Computed values

Within HSE06, CaC2N2Se2 [C2/c, no. 15] ([010] axis strained uniaxially by +1.2%) is found to have a computed VBM–CBM gap of 4.06 eV. SrCa2S3 (strontium calcium sulfide) [P-3m1, no. 164] was studied in HSE12, where its computed VBM–CBM gap equals 3.73 eV.